Computed values

| Crystal | Space group | Theory | Computed band gap [eV] |
|---|---|---|---|
| trigonal Hf2Zr3N4 | P-3m1 | WC | 0.00 |